DFT results

TiNiZnO<sub>4</sub> (#74), for T = 600 K
functional: r2SCAN+U
phonon frequency at which cumulative κ<sub>lat</sub> reaches 50% of the total: 67 cm⁻¹
phonon frequency at which cumulative κ<sub>lat</sub> reaches 90% of the total: 222 cm⁻¹

PbBi6Te10 (R-3m), at 300 K
functional: r2SCAN+rVV10
cubic-to-harmonic force ratio in percent at classical thermal displacements: 22
Γ<sub>4ph</sub> as a percentage of Γ<sub>total</sub> for heat-carrying phonons: 9
percentage of lattice thermal conductivity from wave-like tunnelling: 19

defect chalcopyrite Ga<sub>2</sub>MnSe<sub>4</sub>
functional: r2SCAN meta-GGA
combined compliance S11 + S12 (0 K): 22.3 1/TPa
s<sub>13</sub>(0 K): -12.2 1/TPa
s<sub>33</sub>(0 K): 30.5 1/TPa

Ga<sub>2</sub>GeSe<sub>4</sub> (#66)
functional: r2SCAN meta-GGA
remark: has imaginary modes; without LO-TO splitting
ω<sub>max</sub>(Γ): 290 cm⁻¹